Calculated properties

1. bare W(110) surface, reaction [C6H6N]* + MoF6 → F* + [C6H6N]MoF5* at a full inhibitor layer of aniline (bound by aniline → C6H6N* + ½ H2; 2.7 per nm²), 1.48 nm² supercell, gas pressure 10 Pa: transition-state theory on optB88-vdW//r²SCAN+rVV10 (remark: not checked against measurements; an unconfirmed saddle; the product can fall back, so it assumes a further step that takes 1 s; with estimated vibrations) log10 of the net rate per site in s⁻¹ at 250 °C, for this reaction in the absence of competing ones -3.4, log10 of the net rate per site in s⁻¹ at 400 °C, for this reaction in the absence of competing ones -2.7, log10 of the net rate per site in s⁻¹ at 550 °C, for this reaction in the absence of competing ones -2.5
2. OH-terminated monoclinic HfO2(-111) (2.3 terminal and 2.3 bridging OH nm⁻²), reaction O-[C3H9Si]* + MoO2Cl2 → O-MoO2Cl* + [C3H9Si]Cl at a full inhibitor layer of (dimethylamino)trimethylsilane (bound by SiMe3(NMe2) + H* → SiC3H9* + C2H7N; 3.1 per nm²), 1.31 nm² supercell, gas pressure 10 Pa: transition-state theory on r²SCAN+rVV10 (remark: not checked against measurements; an unconfirmed saddle; with estimated vibrations) Arrhenius activation energy of the reaction from the adsorbed state at 400 °C 0.82 eV, log10 of the forward prefactor in s⁻¹ at 400 °C, with the adsorbed state as the initial state 10.8, log10(k/s⁻¹) from the adsorbed state at 400 °C 4.7, log10 of the back-reaction rate constant in s⁻¹ at 400 °C 0.7, log10 of the reaction probability at 400 °C -9.9
3. α-cristobalite SiO2(101) at a coverage of 4.9 Cl nm⁻², reaction MoOCl4 → MoOCl4* (with its Mo=O added across a bond of the surface's Si, which opens), 1.63 nm² supercell, gas pressure 10 Pa: transition-state theory on HSE06-D3(BJ)//r²SCAN+rVV10 (remark: r2SCAN+rVV10 missed its lab check on sticking probabilities; the product can fall back, so it assumes a further step that takes 1 s; with estimated vibrations) log10 of the net rate per site in s⁻¹ at 150 °C, for this reaction in the absence of competing ones -33.2, log10 of the net rate per site in s⁻¹ at 250 °C, for this reaction in the absence of competing ones -29.5, log10 of the net rate per site in s⁻¹ at 350 °C, for this reaction in the absence of competing ones -27.0, log10 of the net rate per site in s⁻¹ at 450 °C, for this reaction in the absence of competing ones -25.1
4. clean (100) surface of TiN, reaction Hf(MeCp)2Me2 → C14H19Hf* + H* (by C-H scission, on the surface's metal atoms; Hf(MeCp)2Me2 = dimethylbis(methylcyclopentadienyl)hafnium), 1.78 nm² supercell, gas pressure 10 Pa: transition-state theory on r²SCAN+rVV10 (remark: this method missed its lab check on sticking probabilities; other bonds change too) log10 of the back-reaction rate constant in s⁻¹ at 250 °C 2.3
5. bare Ru(0001), reaction RuO4 → RuO4* (between the inhibitors) at a full inhibitor layer of 1-hexyne (bound by BuCCH → C6H9* + ½ H2; 6.3 per nm²), less one molecule per cell,, 1.57 nm² cell: rev-vdW-DF2//r²SCAN+rVV10 (remark: not checked against measurements; the top may be a constrained point on the way into the layer) ETS − E(separated reactants) -0.36 eV
6. bare Cu(110), reaction HfCl4 → HfCl3* + Cl* at a full inhibitor layer of (dimethylamino)trimethylsilane (bound by SiMe3(NMe2) → SiC5H14N* + ½ H2; 1.9 per nm²), 1.08 nm² cell, gas at 10 Pa: transition-state theory on r²SCAN+rVV10 (remark: not checked against measurements; from a constrained structure, not a true saddle; the inhibitors move aside, over an unknown barrier; with estimated vibrations) log10 of the forward prefactor in s⁻¹ at 250 °C, with the adsorbed state as the initial state 13.1, log10(k/s⁻¹) from the adsorbed state at 250 °C 6.3